- RbUO3Cl [P21/m]: DFT (r2SCAN) mean atoms-in-molecules (AIM) basin volume for Rb 27.1 Å^3, mean atoms-in-molecules (AIM) basin volume for U 15.2 Å^3, mean atoms-in-molecules (AIM) basin volume for O 16.6 Å^3, mean atoms-in-molecules (AIM) basin volume for Cl 32.8 Å^3
- AgAu3S2 [R-3m]: r2SCAN+rVV10 mean atoms-in-molecules (AIM) basin volume for Ag 19.5 Å^3, mean atoms-in-molecules (AIM) basin volume for Au 25.8 Å^3, mean atoms-in-molecules (AIM) basin volume for S 19.6 Å^3
- C8H7NO6 [P21/m]: r2SCAN+rVV10 mean atoms-in-molecules (AIM) basin volume for C 8.0 Å^3, mean atoms-in-molecules (AIM) basin volume for H 3.7 Å^3, mean atoms-in-molecules (AIM) basin volume for O 16.2 Å^3, mean atoms-in-molecules (AIM) basin volume for N 13.1 Å^3
- VZn5 [Cmmm]: DFT (r2SCAN) mean atoms-in-molecules (AIM) basin volume for V 12.0 Å^3, mean atoms-in-molecules (AIM) basin volume for Zn 14.4 Å^3